When the surface reaction Al(CH3)2(ads) + RuCl4(ads) → Al(CH3)2Cl(ads) + RuCl3(ads) on Al-terminated RuAl(100) is calculated with rev-vdW-DF2, the d(Ru–Cl) at the transition state for the bond being cleaved is 2.71 angstrom, the Al-Cl bond length in the transition state (forming bond) is 2.71 angstrom, the imaginary frequency of the transition state (magnitude, rigid slab) is 170 cm^-1, the net QTAIM charge on the adsorbate in the transition state is -2.63 e and the zero-point vibrational energy correction to the forward reaction barrier is -0.02 eV. When the elementary step RuCl2(CO)3* + Al* → RuCl(CO)3* + AlCl* on Ru(0001) is calculated with rev-vdW-DF2, the d(Ru–Cl) at the transition state for the bond being cleaved is 3.37 angstrom, the Cl-Al bond length in the transition state (forming bond) is 2.69 angstrom, the imaginary frequency of the transition state (magnitude, rigid slab) is 110 cm^-1, the net QTAIM charge on the adsorbate in the transition state is -0.19 e and the zero-point vibrational energy correction to the forward reaction barrier is -0.01 eV.